Calculated properties

cubic W (Pm-3n), Cl interstitial (Cl_i), in 1 bar HCl + 1 bar H2, provided no compound precipitates by PBEsol on rescaled r2SCAN geometries (remark: not checked against measurements) → log₁₀ ceq (dissolved Cl atoms per host atom, T = 100 °C) -95.4, log₁₀ ceq (dissolved Cl atoms per host atom, T = 400 °C) -55.4, log₁₀ ceq (dissolved Cl atoms per host atom, T = 800 °C) -36.8
cubic V (Im-3m), Cl interstitial (Cl_i), in equilibrium with Cl2 at 1 bar, compound phases excluded by r2SCAN+rVV10 on rescaled r2SCAN geometries (remark: not checked against measurements; run without spin, though r2SCAN would give the crystal moments) → log₁₀ ceq (dissolved Cl atoms per host atom, T = 100 °C) -13.0, log₁₀ ceq (dissolved Cl atoms per host atom, T = 400 °C) -9.3, log₁₀ ceq (dissolved Cl atoms per host atom, T = 800 °C) -7.5
orthorhombic Ni2Si (Pnma), Cl interstitial (Cl_i), in equilibrium with Cl2 at 1 bar, compound phases excluded by RPBE on rescaled r2SCAN geometries (remark: not checked against measurements; the small cell strains the interstitial, raising its energy) → log₁₀ ceq (dissolved Cl atoms per host atom, T = 100 °C) -83.9, log₁₀ ceq (dissolved Cl atoms per host atom, T = 400 °C) -48.8, log₁₀ ceq (dissolved Cl atoms per host atom, T = 800 °C) -32.4
orthorhombic MoN (Pnma), Cl interstitial (Cl_i), kick-out configuration with Cl on the N site, in equilibrium with 1 bar HCl and 1 bar H2, provided no compound precipitates by r2SCAN+rVV10 on rescaled r2SCAN geometries (remark: not checked against measurements; the defect's cell may have distorted, which slightly raises its energy; the small cell strains the interstitial, raising its energy) → log₁₀ ceq (dissolved Cl atoms per host atom, T = 100 °C) -95.6, log₁₀ ceq (dissolved Cl atoms per host atom, T = 400 °C) -55.4, log₁₀ ceq (dissolved Cl atoms per host atom, T = 800 °C) -36.6